| Formula | System | Method | Remark | Relative energy ΔE (vs. monoclinic film) [meV per formula unit] |
|---|---|---|---|---|
| Si:Hf0.5Zr0.5O2 in the antipolar Pbca phase, 6.25 cation% Si | clamped to the polar phase's (001) plane at -1% biaxial strain, in its own lowest orientation, one quasi-random Hf15Zr15Si2O64 cell | LDA | not checked against measurements; the monoclinic phase is strongly distorted | 25.1 |
| Si:ZrO2 in the antipolar Pbca phase, 6.25 cation% Si | clamped to the polar phase's (111) plane at +3% biaxial strain, in its own lowest orientation, one quasi-random Zr30Si2O64 cell | PBEsol | not checked against measurements | 87.7 |
| antipolar Pbca-Hf0.5Zr0.5O2 with 6.25% of the host cations replaced by aluminum and 1.56% of the oxygen sites left vacant to compensate | clamped to the polar phase's (001) plane at +3% biaxial strain, in its own lowest orientation, one quasi-random Hf15Zr15Al2O63 cell | r2SCAN | not checked against measurements | 115.1 |
| Si:HfO2 in the antipolar Pbca phase, 6.25 cation% Si | clamped to the polar phase's (001) plane at +2% biaxial strain, in its own lowest orientation, one quasi-random Hf30Si2O64 cell | HSE06 on r²SCAN+rVV10 geometries | not checked against measurements | 123.9 |